Computed values

G0W0@ωB97X-D3(BJ)//ωB97X-D3(BJ) run on gaseous RhCp(CO)(thf), name: carbonyl(cyclopentadienyl)(tetrahydrofuran)rhodium (remark: not checked against measurements) finished: BE of occupied level 7 (levels counted from the highest, degeneracies grouped) = 11.2 eV, BE of occupied level 8 (levels counted from the highest, degeneracies grouped) = 12.5 eV, BE of occupied level 9 (levels counted from the highest, degeneracies grouped) = 12.7 eV, BE of occupied level 10 (levels counted from the highest, degeneracies grouped) = 13.1 eV, BE of occupied level 11 (levels counted from the highest, degeneracies grouped) = 13.2 eV, BE of occupied level 12 (levels counted from the highest, degeneracies grouped) = 13.6 eV
PBEsol ΔSCF on HSE06 geometries run on amorphous Al2O3 on amorphous InGaZnO4, O atom (bonded to 3 Al at 1.73 to 1.93 Å; 2.2 Å from the defect's centre; 2.3 Å into the amorphous Al2O3 from the interface) at an O vacancy (charge +2; 0.4 Å into the amorphous Al2O3 from the interface) in a stack (remark: atoms' shifts narrowly missed their lab check; one small model of the interface; includes a wider rearrangement of the stack; an unsure alignment; atoms move off their sites) finished: O 1s core-level shift with respect to the mean binding energy in the interior of a-Al2O3 without the defect = 0.59 eV, initial-state term of the O 1s XPS chemical shift, measured from the mean peak position within the amorphous Al2O3 layer of the model without the defect = 0.67 eV, core-hole screening part of the oxygen 1s XPS peak shift from the mean position inside the defect-free amorphous Al2O3 layer = -0.08 eV
PBEsol ΔSCF on r2SCAN+rVV10 geometries run on dried amorphous SiO2, with strained, exposed Si and 1.4 free OH per nm², F atom (in C4F6; bonded to C; F-C 1.31 Å; one of 2 alike) of reacted hexafluorobutadiene (inserted into a surface Si-O bond), coverage 0.69 per nm² (remark: not checked against measurements; one small patch, and a learned potential made the glass; the surface is metastable, as it has a lower form; other products may be lower) finished: F 1s core-level shift vs. gas-phase C4F6 (F bonded to C, F–C bond length 1.31 Å) = -0.62 eV
DFT-HSE06 run on monoclinic Ga2O3, Zr_Ga-Va_O pair, with the Ga site 6-coordinated by O (⟨d⟩ = 2.00 Å) and the O site 3-coordinated by Ga (⟨d⟩ = 1.87 Å), net spin moment 1 μ_B at q = +2, 0 μ_B at q = +1, q = +2 metastable (remark: one charge is never the lowest (negative U); the pair isn't bound at some charges; such values missed their lab check) finished: E(q = +2, Req of q = +1) − E(q = +2, Req of q = +2) = 1.28 eV, Huang–Rhys factor in charge state +2, starting from the geometry of charge state +1 = 46, effective harmonic phonon energy of the q = +2 potential energy curve in the +2/+1 configuration coordinate diagram = 23 meV, E(q = +1, Req of q = +2) − E(q = +1, Req of q = +1) = 1.46 eV, Huang–Rhys factor in charge state +1, starting from the geometry of charge state +2 = 44, effective harmonic phonon energy of the q = +1 potential energy curve in the +2/+1 configuration coordinate diagram = 29 meV